Simulation summary

GGA-PBEsol predicts that a neutral Cu vacancy (V_Cu) (14-fold site) in MgTiCu4 in P4/mmm (24-atom simulation cell) (remark: doubtful) has a net magnetic moment of the simulation cell (spin only) of 1.884 Bohr magnetons.

GGA-PBEsol gives Au substituting for Ni (Au_Ni) in BaNiO2 in Cmcm (1 of 8 replaced) (remark: doubtful) a net magnetic moment of the simulation cell (spin only) of 0.334 Bohr magnetons and a highest spin magnetic moment among all atomic sites of 0.060 Bohr magnetons.

PBEsol+D3 predicts that a neutral S-on-Sb antisite defect (S_Sb) (site 2 of 2) in Bi2Sb2STe5 in Cm (30-atom simulation cell) (remark: doubtful: the moment doesn't fit the electron count, so bands are partly filled on this k-mesh) has a net magnetic moment of the simulation cell (spin only) of 0.603 Bohr magnetons and a highest spin magnetic moment among all atomic sites of 0.121 Bohr magnetons.

LDA predicts that the neutral Sr self-interstitial (Sr_i) in SrCaMo2O8 in I-4m2 (36-atom simulation cell) has a net magnetic moment of the simulation cell (spin only) of 0.000 Bohr magnetons and a highest spin magnetic moment among all atomic sites of 0.000 Bohr magnetons.

AK13 gives Mn substituting for Cd (Mn_Cd) in chalcopyrite cadmium tin arsenide (1 of 8 replaced) a net magnetic moment of the simulation cell (spin only) of 5.006 Bohr magnetons and a highest spin magnetic moment among all atomic sites of 4.376 Bohr magnetons.

GGA-PBEsol predicts that Sb substituting for Sn (Sb_Sn) in Al2SnWO8 in Cm (1 of 4 replaced) (remark: doubtful: the moment doesn't fit the electron count, so bands are partly filled on this k-mesh) has a net magnetic moment of the simulation cell (spin only) of 0.579 Bohr magnetons and a highest spin magnetic moment among all atomic sites of 0.184 Bohr magnetons.

LDA predicts that a neutral Se-on-Tl antisite defect (Se_Tl) (8-fold site) in Tl2SiSe3 in P-1 (36-atom simulation cell) (remark: doubtful) has a net magnetic moment of the simulation cell (spin only) of 1 Bohr magnetons and a highest spin magnetic moment among all atomic sites of 0.418 Bohr magnetons.

GGA-PBEsol gives a neutral Mn-on-Sr antisite defect (Mn_Sr) in SrB2MnO6 in R-3 (40-atom simulation cell) a net magnetic moment of the simulation cell (spin only) of 17 Bohr magnetons and a highest spin magnetic moment among all atomic sites of 4.497 Bohr magnetons.

GGA-PBEsol gives a neutral Al vacancy (V_Al) (site 5 of 7) in Al7P5As2 in R3m (56-atom simulation cell) (remark: doubtful: the moment doesn't fit the electron count, so bands are partly filled on this k-mesh) a net magnetic moment of the simulation cell (spin only) of 1.161 Bohr magnetons and a highest spin magnetic moment among all atomic sites of 0.257 Bohr magnetons.

GGA-PBEsol predicts that Sb substituting for Mg (4-fold site) in Mg2TiO4 in P4122 (1 in 8) has a net magnetic moment of the simulation cell (spin only) of 1 Bohr magnetons and a highest spin magnetic moment among all atomic sites of 0.366 Bohr magnetons.

r²SCAN gives Te substituting for I (Te_I) (next to 5 Na and 1 Tl) in Na3TlI4 in Cmmm (dopant: Te, 6.25%) a net magnetic moment of the simulation cell (spin only) of 0.996 Bohr magnetons and a highest spin magnetic moment among all atomic sites of 0.313 Bohr magnetons.

HSE gives Mn substituting for Ru in SrRuNiO6 in P312 (25% Mn) a net magnetic moment of the simulation cell (spin only) of 7 Bohr magnetons and a highest spin magnetic moment among all atomic sites of 2.154 Bohr magnetons.